the aqueous equilibrium [Pt(OH)4(H2O)2] + C2H3N3 ⇌ [Pt(C2H3N3)(OH)4(H2O)] + H2O, ligand, in any protonation state: 1,2,4-triazole by LC-ωPBE-D3(BJ)/SMD//B3LYP-D4 with no outer waters (remark: not checked against measurements, and ωB97M-V/SMD's mean absolute error on binding constants is 9.3 log units) => log K at 25 °C 8.9
the aqueous equilibrium [TiO(H2O)5]²⁺ + C2H6O2 ⇌ [TiO(C2H6O2)(H2O)3]²⁺ + 2 H2O, ligand, in any protonation state: ethylene glycol by r2SCAN-D4/SMD//B3LYP-D4 with no outer waters (remark: not checked against measurements, and ωB97M-V/SMD's mean absolute error on binding constants is 9.3 log units) => log K at 25 °C 0.8
[B(C2H3O2)(OH)2](aq) + C2H4O2 ⇌ [B(C2H3O2)2(OH)(H2O)](aq), ligand, in any protonation state: acetate by ωB97M-V/C-PCM//B3LYP-D4 with no outer waters (remark: not checked against measurements, and ωB97M-V/SMD's mean absolute error on binding constants is 9.3 log units) => log K at 25 °C -7.5
the aqueous equilibrium [WO4]²⁻ + C4H6O5 ⇌ [WO2(C4H3O5)(OH)]²⁻ + H2O, ligand, in any protonation state: L-malate by DLPNO-CCSD(T)/CBS//B3LYP-D4 plus ωB97M-V/SMD solvation with no outer waters (remark: not checked against measurements, and ωB97M-V/SMD's mean absolute error on binding constants is 9.3 log units) => log K at 25 °C 13.9
formation of [Mo(H3SiO4)(OH)3(H2O)] from [Mo(OH)4(H2O)2] and H4SiO4 in aqueous solution with release of 2 H2O, ligand, in any protonation state: silicate by r2SCAN-D4/SMD//B3LYP-D4 with no outer waters (remark: not checked against measurements, and ωB97M-V/SMD's mean absolute error on binding constants is 9.3 log units) => log K at 25 °C 3.5
solution equilibrium [Si(C2O4)2(OH)2]^2- + C2H2O4 <=> [Si(C2O4)3]^2- + 2 H2O with water as the solvent, ligand, in any protonation state: oxalate by LC-ωPBE-D3(BJ)/SMD//B3LYP-D4 with no outer waters (remark: not checked against measurements, and ωB97M-V/SMD's mean absolute error on binding constants is 9.3 log units) => log K at 25 °C 11.1
formation of [Ti(C6H13NO3)(OH)2] from [Ti(OH)4(H2O)2] and C6H15NO3 in aqueous solution with release of 4 H2O, ligand, in any protonation state: triethanolamine by PBE0-D3(BJ)/SMD//B3LYP-D4 with no outer waters (remark: not checked against measurements, and ωB97M-V/SMD's mean absolute error on binding constants is 9.3 log units) => log K at 25 °C 15.2
formation of [TaO(C5H7O2)2(OH)] from [Ta(C5H7O2)(OH)4] and C5H8O2 in aqueous solution with release of 2 H2O, ligand, in any protonation state: acetylacetonate by r2SCAN-D4/SMD//B3LYP-D4 with no outer waters (remark: not checked against measurements, and ωB97M-V/SMD's mean absolute error on binding constants is 9.3 log units) => log K at 25 °C 2.9
ligand exchange reaction [Hf(OH)2(H2O)6]²⁺ + C2H6O2 → [Hf(C2H5O2)(OH)(H2O)6]²⁺ + H2O in water, ligand, in any protonation state: ethylene glycol by ωB97M-V/SMD//B3LYP-D4 with no outer waters (remark: not checked against measurements, and ωB97M-V/SMD's mean absolute error on binding constants is 9.3 log units) => log K at 25 °C 0.2, ΔrG° at 25 °C -1.1 kJ mol⁻¹
[SiO2(OH)2]²⁻(aq) + C7H6O3(aq) ⇌ [SiO(C7H4O3)(OH)2]²⁻(aq) + H2O, ligand, in any protonation state: salicylate by r2SCAN-D4/SMD//B3LYP-D4 with no outer waters (remark: not checked against measurements, and ωB97M-V/SMD's mean absolute error on binding constants is 9.3 log units) => log K at 25 °C 12.2
formation of [WO(C6H4O2)2(OH)]⁻ and 2 H2O from [WO2(C6H4O2)(OH)(H2O)]⁻ and C6H6O2 in water, ligand, in any protonation state: catecholate by PBE0-D3(BJ)/SMD//B3LYP-D4 with no outer waters (remark: not checked against measurements, and ωB97M-V/SMD's mean absolute error on binding constants is 9.3 log units) => log K at 25 °C 2.3
[WO2(C3H2O4)(OH)(H2O)]⁻ + C3H4O4 = [WO2(C3H3O4)2(OH)]⁻ + H2O (aqueous), ligand, in any protonation state: malonate by r2SCAN-D4/SMD//B3LYP-D4 with no outer waters (remark: not checked against measurements, and ωB97M-V/SMD's mean absolute error on binding constants is 9.3 log units) => log K at 25 °C 0.2
the aqueous equilibrium [TeF2(OH)2] + HF ⇌ [TeF3(OH)] + H2O by ωB97M-V/C-PCM//B3LYP-D4 with no outer waters (remark: not checked against measurements, and ωB97M-V/SMD's mean absolute error on binding constants is 9.3 log units) => log K at 25 °C -0.3
formation of [WO(C4H4O6)(OH)(H2O)] from [WO(OH)3(H2O)2] and C4H6O6 in aqueous solution with release of 3 H2O, ligand, in any protonation state: L-tartrate by r2SCAN-D4/SMD//B3LYP-D4 with 12 explicit outer waters (remark: not checked against measurements, and ωB97M-V/SMD's mean absolute error on binding constants is 2.5 log units) => log K at 25 °C 4.2
ligand-exchange equilibrium [Hf(OH)4(H2O)2] + C4H7NO4 ⇌ [Hf(C4H6NO4)(OH)3(H2O)2] + H2O in water, ligand, in any protonation state: L-aspartate by PBE0-D3(BJ)/SMD//B3LYP-D4 with 12 explicit outer waters (remark: not checked against measurements, and ωB97M-V/SMD's mean absolute error on binding constants is 2.5 log units) => log K at 25 °C 8.7
formation of [Ta(C6H6NO6)(OH)2(H2O)] from [TaO(OH)3(H2O)2] and C6H9NO6 in aqueous solution with release of 3 H2O, ligand, in any protonation state: nitrilotriacetate by r2SCAN-D4/SMD//B3LYP-D4 with 12 explicit outer waters (remark: not checked against measurements, and ωB97M-V/SMD's mean absolute error on binding constants is 2.5 log units; a structure keeps a stray imaginary mode) => log K at 25 °C 9.5